First-principles data

MgY3O (space group Pm-3m) by HISS -> computed band gap 0.0 eV
PtHf3Se8 (space group No. 164), -1.6% biaxial strain in the (0001) plane by HSEsol+SOC -> computed band gap 0.6 eV
BaSiClF5 (space group No. 107) by AM05 -> computed band gap 5.8 eV
Hf4CF3 (space group No. 221), on the lattice of Hf4CN3 by r²SCAN -> computed band gap 0.0 eV
NbP2 (space group C2/m), -1% biaxial strain in the (001) plane by PBEsol+DMFT -> computed band gap 0.0 eV
ordered Sn0.5Ge0.5S2 (space group No. 112), on the lattice of SnGeSe4 by WC -> computed band gap 1.1 eV
Al2La3 (space group No. 71), on the lattice of La3In2 by HSE06 -> computed band gap 0.0 eV
vanadium(III) sulfide (space group No. 167) by HISS -> computed band gap 0.0 eV